Simulation summary

* α-cristobalite SiO₂(101) slab bearing 4.9 single silanols (≡Si-OH) per square nanometer of surface, band of the wag of CH2 bonded to two C (mixed with the C-C stretch of CH2 bonded to two C; C-C stretch of CH bonded to two C and Ir; the lower in wavenumber of 2 such; one mode per cell) at the reacting site after the step O-H* + Ir(MeCp)(chd) → O-Ir(chd)* + MeCpH (chd = 1,3-cyclohexadiene), 1.6 nm² cell: r²SCAN+rVV10 (remark: such values missed their lab check in r2SCAN+rVV10; the product may have lower forms) harmonic wavenumber 1282 cm-1